{"formula": "adsorbed AlFI on the Al-terminated ZrAl3(110) slab in the D0₂₃ structure", "xc": "rev-vdW-DF2", "minimum adsorbate–surface Al–Zr distance [Å]": 2.72, "nearest-neighbor distance from adsorbate Al to surface Al [Å]": 2.80, "minimum adsorbate–surface F–Al distance [Å]": 1.93, "r(Al–F) within the adsorbate [Å]": 1.83, "r(Al–I) within the adsorbate [Å]": 2.53}